First-principles data

Zn3HfMg2 (P4/mmm), (101) facet, 12.0-Å-thick slab / r²SCAN / density of states within about 0.2 eV of the Fermi level: 0.491 states/eV per atom
GaPdU (P-62m) / r²SCAN / density of states within about 0.2 eV of the Fermi level: 0.864 states/eV per atom / spin polarisation near the Fermi level: 43.83 % / largest spin moment on one atom: 2.277 μB
W5Nb2Ta3 (P2/m), (110) facet, 7.1-Å-thick slab / r²SCAN+SOC (remark: doubtful) / density of states within about 0.2 eV of the Fermi level: 0.869 states/eV per atom
Ti3Nb2C2N3 (I4/mmm) / r²SCAN / density of states within about 0.2 eV of the Fermi level: 0.387 states/eV per atom